Simulation summary

Calculations on Y$_{4}$Ni$_{3}$Al (space group Pmm2) with r²SCAN, for the best-conducting or the mean polarisation yield a lowest plasmon energy (best-conducting or mean polarization) of 13.16 eV.
Calculations on Bi$_{2}$Ta$_{3}$S$_{6}$ (space group P6$_{3}$/mcm) with G0W0 from r²SCAN yield a Fermi-level band narrowing in r2SCAN-based single-shot GW of -1 %, a width of the occupied bands in r²SCAN-based single-shot GW of 7.34 eV and a G0W0 quasiparticle weight at the Fermi level (r2SCAN starting point) of 0.689.
Calculations on Ba2CaMoO6 (space group Fm-3m) with r2SCAN yield a modulus of elasticity in shear of 68 GPa and a modulus of elasticity of 173 GPa.
Calculations on ordered Mg$_{0.75}$Cd$_{0.25}$S (space group Pm$\bar{3}$m) with r²SCAN+rVV10 yield a net magnetization of 0.00 μ_B/atom.
Calculations on Mg3Pd4Bi (space group R-3m) with r2SCAN yield a modulus of elasticity in shear of 32 GPa and a modulus of elasticity of 86 GPa.
With r²SCAN0, we obtain for BaZnO$_{2}$ (barium zinc oxide) (space group P3$_{1}$21) a net magnetization of 0.00 μ_B/atom.
Calculations on Y3AlC (space group Pm-3m) (no spin) with r2SCAN yield a volume per atom of 23.4 Å³/atom.
With r2SCAN, we obtain for a Fe$_{8}$Co(210) slab (space group I4/mmm) a vacuum work function of 4.24 eV.